First-principles data

r2SCAN meta-GGA run on hafnon (hafnium silicate), gadolinium substitutional on hafnium (Gd_Hf) finished: Bader charge of the Gd atom (defect charge -1) = 2.26 e
r2SCAN+rVV10 run on AlN:Ca,Zr (16.7 and 16.7 cat%, respectively), layered hexagonal structure with the layers fixed flat, on a wurtzite-phase (0001) template at +2% epitaxial strain, single quasirandom Al32Ca8Zr8N48 supercell (remark: not checked against measurements) finished: lattice constant a = 3.372 Å, lattice constant c = 4.565 Å
LAK with a full core hole on r2SCAN geometries run on amorphous In-Ga oxide (In:Ga = 1:5), O atom (neighbours Ga at 1.78 Å (which has 4 O), Ga at 1.98 Å (5 O), In at 2.11 Å (6 O)), defect-free, quenched sample 3, 1 eV broadening, energy scale calibrated to ZnO's measured peak (remark: such values missed their lab check; a learned potential made the glass) finished: onset of the O K-edge absorption (where the cross-section reaches 0.25 Mb) = 532.24 eV, centroid of the O K-edge absorption (over 528 to 548 eV) = 538.79 eV, peak energy of the O K-edge absorption (1st of 4 peaks) = 534.1 eV, peak energy of the O K-edge absorption (2nd of 4 peaks) = 537.3 eV, peak energy of the O K-edge absorption (3rd of 4 peaks) = 540.9 eV, peak energy of the O K-edge absorption (4th of 4 peaks) = 544.5 eV
r2SCAN+rVV10 run on OH-terminated α-cristobalite SiO2(101), 4.9 single SiOH/nm², reaction O-Ta(NMe2)4* + O3 → O-Ta(NMe2)3(NMeCH2-OOOH)* (oxidant's insertion; following O-H* + Ta(NMe2)5 → O-Ta(NMe2)4* + HNMe2; the grafted Ta is bonded to one O of the surface), 1.63 nm² supercell (remark: not checked against measurements; an electron probably moves on adsorption; the surface has already gained unpaired spins) finished: adsorption energy before reaction (negative if bound) = -1.79 eV
harmonic transition-state theory on r2SCAN+rVV10//rev-vdW-DF2 run on reaction CH3NC* → CH3N* + C* on Sc/Si-terminated ScSi(010) (axes c < a < b) (remark: the same calculation in rev-vdW-DF2 missed its lab check on barriers) finished: log10 of the forward rate constant in s⁻¹ (200 °C) = -0.2, log10 of the forward rate constant in s⁻¹ (300 °C) = 2.1, log10 of the forward rate constant in s⁻¹ (400 °C) = 3.6, log10 of the backward rate constant in s⁻¹ (300 °C, per site at unit coverages) = 7.2
ωB97X-D3(BJ) run on gas-phase ligand exchange Rh(Me-amd)(CO)2 + GeH4 → RhH(CO)2 + GeH3N(C(CH3)(NCH3))(CH3), Me-amd: N,N'-dimethylacetamidinate finished: Rh-N distance (reacting bond in the first reactant) = 2.07 Å, Rh-N Mayer bond order (reacting bond in the first reactant) = 0.93, Hirshfeld charge on the Rh in the first reactant = 0.22 e, Ge-H distance (reacting bond in the second reactant) = 1.53 Å, Ge-H Mayer bond order (reacting bond in the second reactant) = 0.96, Hirshfeld charge on the Ge in the second reactant = 0.24 e
one-shot HSE06 on r2SCAN+rVV10 orbitals and geometries run on unsupported (100) nanosheet of 8 cation layers taken from cubic rock-salt AlN (Fm-3m), 2×2 slab, coverage of 3 H2O per 32 Å² on each face (remark: not checked against measurements) finished: energy of the crystal that it was cut from relative to the bulk wurtzite (P63mc) phase = 314.4 meV per cation
rev-vdW-DF2 run on ligand dissociation Zn(C2H5)(acac)* → acac* + Zn(C2H5)* on the (0001) facet of Co, acac: acetylacetonate (remark: this method missed its lab check; the path may not begin at the reactant's pose; no saddle, as the path falls straight to the products; the top lies below the separated reactants or products) finished: energy of the proposed path's top relative to the gas-phase reactant = -1.77 eV
PBEsol on r2SCAN+rVV10 geometries run on IrO2(100)(O-terminated)/ZrO2(001)/IrO2(100)(O-terminated) supercell in short circuit, with ZrO2 in the monoclinic P21/c phase, 8 cation planes thick, clamped to the polar phase's lattice, twofold axis a along the polar phase's long axis, rutile IrO2 strained to fit the film, single domain (remark: not checked against measurements; an electrode reconstructed; an electrode reconstructed in the reference capacitor; an interface reacted in the reference capacitor; the film didn't stay polar in the reference capacitor) finished: energy relative to the same capacitor with a film that started polar = 29 meV per formula unit
r2SCAN on HSE06 geometries run on wurtzite GaN (space group P63mc), Mn on Ga's site next to a vacancy of N, charge 0, spin 5/2, about Cs symmetry, nucleus: Ga with 4 N at 1.91 to 1.95 Å, 3.16 Å from the atom with the most spin (remark: the isotropic part lacks core polarization; in a test radical the isotropic part was over 25% off the all-electron value) finished: isotropic ⁶⁹Ga hyperfine coupling a = 11.5 MHz, axial ⁶⁹Ga hyperfine coupling b (A∥ = a + 2b) = 0.69 MHz
PBEsol + Kubo-Greenwood run on Mo (molybdenum) (space group Im-3m, No. 229), Ir randomly substituted for Mo, c = 12.0/100 per lattice site, no phonons, direction-averaged finished: residual resistivity = 39.6 μΩ cm, residual resistivity per defect concentration = 3.3 μΩ cm per % of sites
r2SCAN+rVV10 run on a bilayer of ZrSSe (S-Zr-Se from the bottom) in AbC AcB stacking, sites lettered from the bottom, anions in capitals (remark: not checked against measurements) finished: electrostatic potential step (vacuum above minus below) = -88.5 mV, electron transfer from the lower layer to the upper = -0.93 ×10¹² cm⁻²